Calculated properties

Q: What does GGA-PBEsol give for tetragonal Co$_4$VTi$_3$ in P4/mmm?
A: The DOS within ~0.4 eV of E$_F$ is 1.167 states/eV per atom, the spin polarization P close to the Fermi level is 20.20 % and the largest atomic spin magnetic moment is 1.043 μ_B.

Q: What does r2SCAN+SOC give for a barium dopant on a strontium site (BaSr) in tetragonal Pd$_7$ScSr$_2$P$_3$ in I-4m2 (1/4 substitution)?
A: The DOS within ~0.4 eV of E$_F$ is 0.410 states/eV per atom.

Task: estimate the vdW-DF-C09 result for a neutral vacant sulfur site (VS) (site 6 of 7) in monoclinic ReMo$_3$S$_7$Te in Pm (cell size N$_{atoms}$ = 24).
Answer: DOS within ~0.4 eV of E$_F$ 0.388 states/eV per atom, cell spin magnetic moment 0.001 μ_B and largest atomic spin magnetic moment 0.000 μ_B

Task: estimate the r²SCAN result for a silicon dopant on an aluminum site (SiAl) (next to 6 Al, 2 Co, 2 Ir and 4 Ni) in orthorhombic Al$_6$Ni$_4$CoIr in Fmm2 (1/12 substitution).
Answer: DOS within ~0.4 eV of E$_F$ 0.467 states/eV per atom

Task: estimate the r2SCAN+SOC result for neutral antisite silver on the zinc sublattice (AgZn) (site 1 of 2) in tetragonal Zn$_2$CuAg in I-4m2 (cell size N$_{atoms}$ = 36).
Answer: DOS within ~0.4 eV of E$_F$ 0.232 states/eV per atom

Q: What does HSE12s give for an arsenic dopant on an antimony site (AsSb) (site 2 of 3) in orthorhombic PdRh$_3$Ba$_2$Sb$_4$ in C222 (1/12 substitution)?
A: The DOS within ~0.4 eV of E$_F$ is 0.430 states/eV per atom.

Task: estimate the SCAN+rVV10 result for orthorhombic MnZrGe in Pnma.
Answer: DOS within ~0.4 eV of E$_F$ 0.572 states/eV per atom, spin polarization P close to the Fermi level -37.69 % and largest atomic spin magnetic moment 3.150 μ_B

Task: estimate the optB88-vdW result for a neutral vacant platinum site (VPt) in tetragonal CuPt in I4$_1$/amd (cell size N$_{atoms}$ = 32).
Answer: DOS within ~0.4 eV of E$_F$ 0.804 states/eV per atom

Q: What does mBEEF give for Cd substituting for Ag (next to 8 Ca) in Ca6IrAg5 in C2/m (1 in 15)?
A: The DOS within ~0.4 eV of E$_F$ is 0.580 states/eV per atom.

Q: What does GGA-PBEsol give for Ag substituting for Pt (next to 3 Al and 6 Hf) in HfPtAl in P-62m (1 in 9)?
A: The DOS within ~0.4 eV of E$_F$ is 0.389 states/eV per atom.

Task: estimate the SOGGA result for tetragonal Al$_{10}$Ru$_2$NbTaTi$_2$ in I4/mmm.
Answer: DOS within ~0.4 eV of E$_F$ 0.642 states/eV per atom and ΔH$_{mix}$ relative to TiTaRuAl$_5$ (P4/mmm) and TiNbRuAl$_5$ (P4/mmm) -0.164 meV/atom

Task: estimate the r²SCAN result for orthorhombic Al$_4$Ga$_3$CuBa$_2$ in C222.
Answer: DOS within ~0.4 eV of E$_F$ 0.336 states/eV per atom